Relaxed structures from a DFT study of the reaction AlHMe2 → AlMe2* + H* (dissociative adsorption) on bare Ta(110)

They can include metastable forms and reference structures, such as a clean host or a free molecule. Learned potentials proposed many of the starting structures, and made any amorphous part.

A slab (AlC2H7Ta64), relaxed in r2SCAN+rVV10 with the first 32 atoms held:
74
Lattice="11.4097 0 0 -3.8032 10.7572 0 0 0 25" pbc="T T F"
Ta 0.951 1.345 6
Ta 3.803 1.345 6
Ta 6.656 1.345 6
Ta 9.508 1.345 6
Ta 0 4.034 6
Ta 2.852 4.034 6
Ta 5.705 4.034 6
Ta 8.557 4.034 6
Ta -0.951 6.723 6
Ta 1.902 6.723 6
Ta 4.754 6.723 6
Ta 7.606 6.723 6
Ta -1.902 9.412 6
Ta 0.951 9.412 6
Ta 3.803 9.412 6
Ta 6.656 9.412 6
Ta 0 0 8.329
Ta 2.852 0 8.329
Ta 5.705 0 8.329
Ta 8.557 0 8.329
Ta -0.951 2.689 8.329
Ta 1.902 2.689 8.329
Ta 4.754 2.689 8.329
Ta 7.606 2.689 8.329
Ta -1.902 5.379 8.329
Ta 0.951 5.379 8.329
Ta 3.803 5.379 8.329
Ta 6.656 5.379 8.329
Ta -2.852 8.068 8.329
Ta 0 8.068 8.329
Ta 2.852 8.068 8.329
Ta 5.705 8.068 8.329
Ta 9.51 1.337 10.639
Ta 3.801 1.353 10.64
Ta 6.659 1.35 10.61
Ta 0.003 4.032 10.634
Ta 5.701 4.032 10.649
Ta 8.559 4.026 10.635
Ta 7.607 6.72 10.645
Ta 0.953 1.342 10.655
Ta 2.85 4.042 10.656
Ta -0.944 6.733 10.67
Ta 1.899 6.732 10.659
Ta 4.755 6.72 10.656
Ta -1.9 9.414 10.654
Ta 0.939 9.415 10.669
Ta 3.801 9.413 10.651
Ta 6.667 9.406 10.654
Ta -1.881 5.376 12.846
Ta 2.869 0.015 12.893
Ta 5.706 0.039 12.86
Ta 8.565 0 12.898
Ta 11.377 0.003 12.894
Ta -0.947 2.684 12.882
Ta 1.9 2.707 12.899
Ta 4.741 2.699 12.903
Ta 7.609 2.652 12.873
Ta 6.708 5.333 12.882
Ta 0.961 5.373 12.857
Ta 3.851 5.38 12.922
Ta 5.713 8.037 12.918
Ta 2.808 8.113 12.913
Ta 8.545 8.072 12.861
Ta -0.013 8.091 13.215
H 4.205 7.117 13.948
H -0.692 7.166 15.099
Al 1.057 9.627 15.19
C -0.112 7.967 15.621
H 0.587 7.409 16.252
H -0.855 8.444 16.267
H 5.972 0.484 16.843
C 1.562 10.34 16.938
H 2.139 9.601 17.501
H 0.674 10.588 17.527
